Simulation summary

MACE-MPA-0 (machine-learned potential) gives Zn at the Cu position in La2AuCu2 (No. 127) (on 1 of 12 sublattice sites) a substitutional energy of -0.01 eV.
DFT-r2SCAN predicts that Cu at the Cd position in Pb2CdSnSe4 (No. 10) (on 1 of 4 sublattice sites) (remark: doubtful) has a substitutional energy of 1.12 eV.
DFT-HSE06 gives Li substituting for Ag (next to 10 Ag and 2 Pt) in PtAg8 (I4/mmm) (1 in 24) a substitutional energy of -0.69 eV.
DFT-HSE06 gives Bi substituting for Si in La4SiAs2Se (P2/m) (1 in 4) (remark: doubtful: it includes the strain energy of another functional's geometry) a substitutional energy of -1.19 eV.
SCAN+rVV10 predicts that Pd substituting for Ag (13-fold site) in Ag2Cu (P4/nmm) (1 in 16) (remark: doubtful: it includes the strain energy of another functional's geometry) has a substitutional energy of -0.44 eV.
DFT-PBEsol predicts that Pb at the Ge position in Mn3GeC (No. 166) (on 1 of 7 sublattice sites) has a substitutional energy of 1.58 eV.
DFT-HSE06 gives Mo at the Ta position in TaIr2Cu (No. 123) (on 1 of 8 sublattice sites) a substitutional energy of 2.54 eV.
DFT-r2SCAN predicts that Hf at the Ti position (site 2 of 3) in Ti5MoCo4 (No. 123) (on 1 of 20 sublattice sites) has a substitutional energy of 0.17 eV.